Computed values

At the r²SCAN+rVV10 level, a shorted capacitor of tetragonal (P4mm) PbZr0.5Ti0.5O3 (001) between Ir(001) electrodes (17 cation planes thick, ending in (Zr,Ti)O2, ordered alloy, fcc Ir strained to fit the film, abrupt single-domain model) (remark: the same calculation in HSE06 missed its lab check; carriers spilled into the film in r2SCAN+rVV10, so barriers and fields reflect a pinned band edge, not the interface) shows an electron barrier (interface that the polarization points away from) of 1.17 eV, an electron barrier (interface that the polarization points toward) of -0.09 eV, a hole barrier (interface that the polarization points away from) of 1.65 eV and a hole barrier (interface that the polarization points toward) of 2.91 eV.
At the PBEsol on r²SCAN+rVV10 geometries level, a shorted capacitor of polar (Pca21) Hf0.5Zr0.5O2 (001) between Mo(110) electrodes (8 cation planes thick, ordered alloy, bcc Mo strained to fit the film, abrupt single-domain model, polarization counted from cubic fluorite, with Ru in place of the metal of the electrode's first plane at its top interface, polarized away from the top interface) (remark: the same calculation in HSE06 missed its lab check) shows an electron barrier (interface that the polarization points away from) of 1.59 eV, an electron barrier (interface that the polarization points toward) of 1.26 eV, a hole barrier (interface that the polarization points away from) of 2.43 eV and a hole barrier (interface that the polarization points toward) of 2.76 eV.
According to RPBE on r²SCAN+rVV10 geometries, t-PbZr0.5Ti0.5O3(001) (space group P4mm) between TiC(001) electrodes in short circuit (17 cation planes thick, ending in PbO, ordered alloy, rock-salt TiC strained to fit the film, abrupt single-domain model) (remark: the same calculation in HSE06 missed its lab check; the electrode is strained by up to 7.7%; a band edge is near the Fermi level in r2SCAN+rVV10, so carriers may spill into the film) has an electron barrier (interface that the polarization points away from) of 1.34 eV, an electron barrier (interface that the polarization points toward) of -0.03 eV, a hole barrier (interface that the polarization points away from) of 1.17 eV and a hole barrier (interface that the polarization points toward) of 2.54 eV.
At the RPBE on r²SCAN+rVV10 geometries level, (001)-oriented polar orthorhombic Hf0.5Zr0.5O2 (space group Pca2_1) between short-circuited (110)-oriented tungsten electrodes (8 cation layers thick, ordered alloy under +2% biaxial strain, bcc W strained to match the film, abrupt interfaces, single domain, polarization relative to cubic fluorite) (remark: the same calculation in HSE06 missed its lab check) shows an electron barrier (interface that the polarization points toward) of 1.84 eV.
At the r²SCAN+rVV10 level, a shorted capacitor of wurtzite Ga0.67Sc0.33N (0001) between Au(111) electrodes (8 cation planes thick, ordered alloy with zigzag chains of the rarer cation, fcc Au strained to fit the film, abrupt single-domain model) (remark: the same calculation in HSE06 missed its lab check) shows an electron barrier (interface that the polarization points away from) of 2.34 eV, an electron barrier (interface that the polarization points toward) of 1.79 eV, a hole barrier (interface that the polarization points away from) of 1.11 eV and a hole barrier (interface that the polarization points toward) of 1.66 eV.
According to RPBE on r²SCAN+rVV10 geometries, a wurtzite Al0.75Y0.25N(0001) thin-film capacitor with its top and bottom W(110) electrodes shorted together (8 cation layers, ordered zigzag-chain alloy, bcc W electrodes lattice-matched to the film, monodomain) (remark: the same calculation in HSE06 missed its lab check; the electrode is strained by up to 5.4%; an interface reacted) has an electron barrier (interface that the polarization points away from) of 0.55 eV, an electron barrier (interface that the polarization points toward) of 1.36 eV, a hole barrier (interface that the polarization points away from) of 2.30 eV and a hole barrier (interface that the polarization points toward) of 1.50 eV.
At the r²SCAN+rVV10 level, the short-circuited Fe/KNbO3/Fe heterostructure (tetragonal P4mm film, all layers (001)-oriented) (NbO2-terminated film of 17 cation planes, bcc Fe electrodes coherently strained to the film, sharp interfaces, monodomain) (remark: the same calculation in HSE06 missed its lab check; sensitive to the k-mesh; carriers spilled into the film in r2SCAN+rVV10, so barriers and fields reflect a pinned band edge, not the interface) shows an electron barrier (interface that the polarization points away from) of 0.41 eV, an electron barrier (interface that the polarization points toward) of -0.45 eV, a hole barrier (interface that the polarization points away from) of 1.56 eV and a hole barrier (interface that the polarization points toward) of 2.43 eV.
At the PBEsol on r²SCAN+rVV10 geometries level, a short-circuited TiN(111)/Al0.67Sc0.33N(0001)/TiN(111) capacitor with a wurtzite film and Ti-terminated electrodes (8 cation planes thick, ordered alloy with zigzag chains of the rarer cation, rock-salt TiN strained to fit the film, abrupt single-domain model, with 1 N removed and 1 O added for each outermost cation at its top interface, polarized away from the top interface) (remark: the same calculation in HSE06 missed its lab check; the electrode is strained by up to 5.6%) shows an electron barrier (interface that the polarization points away from) of 0.83 eV, an electron barrier (interface that the polarization points toward) of 1.49 eV, a hole barrier (interface that the polarization points away from) of 2.08 eV and a hole barrier (interface that the polarization points toward) of 1.43 eV.
At the HSE06 band edges on the r²SCAN+rVV10 line-up level, an orthorhombic (Pca2_1) Hf0.5Zr0.5O2(001) ferroelectric capacitor with Ti-terminated TiN(111) electrodes at zero bias (ordered alloy slab spanning 8 cation planes, NaCl-structure TiN constrained to the film's in-plane lattice, one domain, abrupt interfaces, 1/2 extra hydrogen per outermost cation at the top interface, P referenced to cubic fluorite and pointing away from that interface) (remark: this method missed its lab check; the film became distorted at an interface) shows an electron barrier (interface that the polarization points away from) of 1.43 eV, an electron barrier (interface that the polarization points toward) of 0.83 eV, a hole barrier (interface that the polarization points away from) of 4.31 eV and a hole barrier (interface that the polarization points toward) of 4.91 eV.
According to HSE06 band edges on the r²SCAN+rVV10 line-up, a shorted capacitor of polar (Pca21) ZrO2 (001) between Mo(110) electrodes (8 cation planes thick, bcc Mo strained to fit the film, abrupt single-domain model, polarization counted from cubic fluorite, with 1/2 O added for each outermost cation at its top interface, polarized toward the top interface) (remark: this method missed its lab check) has an electron barrier (interface that the polarization points away from) of 1.82 eV, an electron barrier (interface that the polarization points toward) of 1.78 eV, a hole barrier (interface that the polarization points away from) of 3.73 eV and a hole barrier (interface that the polarization points toward) of 3.76 eV.
At the spin-polarized r²SCAN+rVV10 on geometries relaxed without spin level, a shorted capacitor of tetragonal (P4mm) BaTiO3 (001) on SrO-ended SrRuO3(001) and under TiN(001) (17 cation planes thick, ending in TiO2, cubic perovskite SrRuO3 and rock-salt TiN strained to fit the film, abrupt single-domain model, polarized away from the top interface, reached by spontaneous reversal from the opposite polarity) (remark: the same calculation in HSE06 missed its lab check; the top electrode is strained by up to 6.1%; sensitive to spin; carriers spilled into the film in r2SCAN+rVV10, so barriers and fields reflect a pinned band edge, not the interface) shows an electron barrier (interface that the polarization points away from) of 0.00 eV, an electron barrier (interface that the polarization points toward) of -0.04 eV, a hole barrier (interface that the polarization points away from) of 2.22 eV and a hole barrier (interface that the polarization points toward) of 2.26 eV.
At the RPBE on r²SCAN+rVV10 geometries level, ferroelectric orthorhombic (Pca2_1) HfO2(111) sandwiched between short-circuited Ag(111) electrodes (6 cation layers thick, fcc Ag strained to match the film, abrupt interfaces, single domain, polarization referenced to cubic fluorite) (remark: the same calculation in HSE06 missed its lab check; the electrode is strained by up to 7.0%; an electrode reconstructed) shows an electron barrier (interface that the polarization points away from) of 1.79 eV, an electron barrier (interface that the polarization points toward) of 1.21 eV, a hole barrier (interface that the polarization points away from) of 2.74 eV and a hole barrier (interface that the polarization points toward) of 3.32 eV.
According to TASK on r²SCAN+rVV10 geometries, a P4mm KNbO3(001) ferroelectric capacitor with SrO-terminated SrNbO3(001) top and bottom electrodes in short circuit (17 cation planes thick, ending in NbO2, cubic perovskite SrNbO3 strained to fit the film, started as one domain, polarity named as it started) (remark: the same calculation in HSE06 missed its lab check; the film split into two opposed domains, so its polarization and field are only means; sensitive to the k-mesh; carriers spilled into the film in r2SCAN+rVV10, so barriers and fields reflect a pinned band edge, not the interface; rough, as the potential in the film isn't linear) has an electron barrier (interface that the polarization points away from) of -0.46 eV, an electron barrier (interface that the polarization points toward) of -0.35 eV, a hole barrier (interface that the polarization points away from) of 2.88 eV and a hole barrier (interface that the polarization points toward) of 2.77 eV.
According to PBEsol with a finer k-mesh on r²SCAN+rVV10 geometries, a shorted Hf0.5Zr0.5O2-based FeCAP (Pca21 phase, (001) orientation) with CoSi2(001) electrodes terminated by silicon (8 cation planes thick, ordered alloy, fluorite-type CoSi2 strained to fit the film, abrupt single-domain model, polarization counted from cubic fluorite, with 1/2 O removed and 1/2 F added for each outermost cation at its top interface, polarized away from the top interface) (remark: the same calculation in HSE06 missed its lab check; the electrode is strained by up to 5.1%) has an electron barrier (interface that the polarization points away from) of 0.96 eV, an electron barrier (interface that the polarization points toward) of 1.27 eV, a hole barrier (interface that the polarization points away from) of 3.07 eV and a hole barrier (interface that the polarization points toward) of 2.76 eV.
At the PBEsol with a finer k-mesh on r²SCAN+rVV10 geometries level, t-KNbO3(001) (space group P4mm) between VN(001) electrodes in short circuit (17 cation planes thick, ending in KO, rock-salt VN strained to fit the film, started as one domain, polarity named as it started) (remark: the same calculation in HSE06 missed its lab check; the film split into two opposed domains, so its polarization and field are only means; carriers spilled into the film in r2SCAN+rVV10, so barriers and fields reflect a pinned band edge, not the interface; rough, as the potential in the film isn't linear) shows an electron barrier (interface that the polarization points away from) of -0.49 eV, an electron barrier (interface that the polarization points toward) of -0.54 eV, a hole barrier (interface that the polarization points away from) of 2.00 eV and a hole barrier (interface that the polarization points toward) of 2.04 eV.
According to PBEsol with a finer k-mesh on r²SCAN+rVV10 geometries, polar o-phase (Pca21) ZrO2(001) with RhAl(110) top and bottom contacts shorted together (thickness 8 cation planes, CsCl-structured RhAl strained in plane to the ferroelectric, atomically sharp interfaces, monodomain, polarization with respect to the cubic fluorite phase) (remark: the same calculation in HSE06 missed its lab check) has an electron barrier (interface that the polarization points toward) of 1.74 eV.